Computed values

crystal, symmetry, system, theory, minimum optical phonon frequency ω_min at the Γ point (imaginary modes negative) [cm⁻¹]
Al3 As5 B2, "R3m, rhombohedral", +2.4% isotropic strain within the (101̄0) plane, PET-OMat-S (machine-learned potential), 55.49